Computed values

According to DFT (r2SCAN), dissolved Ca in Ta2C in P-3m1 (rich limits set by the pure elements or spontaneous vacancies, ignoring other compounds) (remark: this method missed its lab check) has an activation energy for Ta-vacancy-mediated diffusion at equilibrium under Ta-rich conditions, referenced to the most stable site of 8.40 eV and an activation energy for Ta-vacancy-mediated diffusion at equilibrium under C-rich conditions, referenced to the most stable site of 7.30 eV.
At the optB86b-vdW on r²SCAN geometries level, solute Sc atoms in TaN in P6̄m2, No. 187 (rich limits set by the pure elements or spontaneous vacancies, ignoring other compounds) (remark: the same calculation in r2SCAN missed its lab check) shows an activation energy for Ta-vacancy-mediated diffusion at equilibrium under Ta-rich conditions, referenced to the most stable site of 6.93 eV and an activation energy for Ta-vacancy-mediated diffusion at equilibrium under N-rich conditions, referenced to the most stable site of 4.27 eV.
According to PBEsol on r²SCAN geometries, solute Sb atoms in TaC in Fm3̄m, No. 225 (rich limits set by the pure elements or spontaneous vacancies, ignoring other compounds) (remark: the same calculation in r2SCAN missed its lab check) has an activation energy for Ta-vacancy-mediated diffusion at equilibrium under Ta-rich conditions, referenced to the most stable site of 8.54 eV and an activation energy for Ta-vacancy-mediated diffusion at equilibrium under C-rich conditions, referenced to the most stable site of 8.11 eV.